DFT results

Compound; Case; Method; Remark; Result
gaseous Hf(SiH3)4⁺; doublet, rearranged, cation of: tetrakis(silyl)hafnium; ωB97X-D3(BJ); -; shortest Hf–Si distance 2.510 Å
GaMe3 adsorbed on bare Pt(111); coverage 0.94 per nm², reacted: split into GaCH3 (on Pt) and 2 × CH3 (on Pt), 2 Ga-C bonds opened; r²SCAN+rVV10; -; "d_min(Ga_ads-Pt_surf) 2.44 Å; d_min(C_ads-Pt_surf) 2.06 Å"
[Co(SO4)(H2O)5](aq); "octahedral, quartet, ligand bound by 1 sulfuryl O; ligand, in any protonation state: sulfate"; B3LYP-D4/C-PCM with no outer waters; -; "r(O–H) for the most positive H 0.971 Å; zero-point energy 369.3 kJ mol⁻¹; coordination number of cobalt 6"
gaseous Et2S2; name: diethyl disulfide; ωB97M-V//ωB97X-D3(BJ); -; "vertical IP 8.68 eV; adiabatic ionization potential 7.83 eV; adiabatic EA 0.16 eV"
bare CoSi2(111), ending in a Si-Co-Si trilayer; C atom (bonded to O and W, and to Co of the surface) of intact adsorbed W(CO)6, coverage 0.91 per nm²; r²SCAN ΔSCF on r²SCAN+rVV10 geometries; "its lab check passed, but had no case like this; partly dissociated, with a bond stretched by over 18%; at best metastable, as a reacted form is lower"; C 1s core-electron binding energy (CEBE) from EF on a scale anchored to one measured line 285.25 eV
EtCp adsorbed on Ni-terminated δ-Ni2Si(100) (axes b < a < c); -; optB88-vdW//rev-vdW-DF2; the same calculation in rev-vdW-DF2 missed its lab check; formation energy w.r.t. CH4(g) + H2(g) 5.40 eV
gaseous BBr3(CO)⁺; doublet, cation of: tribromo(carbonyl)boron; ωB97X-D3(BJ); -; "smallest boron–bromine internuclear separation (central atom to ligand) 1.900 Å; longest center-to-ligand B–Br distance 2.004 Å; distance between the boron and carbon atoms 1.627 Å; narrowest Br–B–Br angle 88 deg; ∠(Br–B–Br)_max 122 deg; θ_Br-B-C 108 deg"
bare Ru(0001); "reaction Hf(MeCp)2Me(OMe) → C14H19HfO* + H* (by C-H scission; Hf(MeCp)2Me(OMe) = methoxo(methyl)bis(methylcyclopentadienyl)hafnium) at a full inhibitor layer of aniline (bound by aniline → C6H6N* + ½ H2; 1.9 per nm²), 1.57 nm² cell"; optB88-vdW//r²SCAN+rVV10; not checked against measurements; "transition-state level, with the zero of energy at the separated reactants -0.37 eV; Ea from the adsorbed state 0.83 eV; change in transition-state energy due to the inhibitor (inhibited − uninhibited, most favorable site on each) 1.20 eV; ΔE_rxn (separated reactants → adsorbed products) -1.12 eV"